crystal; space group; functional; net magnetic moment μ [μB per atom]
ordered W₀.₁₈₇₅Mo₀.₈₁₂₅; Amm2, #38; r2SCAN meta-GGA; 0.00
Ti₅Te₄; I4/m, #87; r2SCAN meta-GGA; 0.00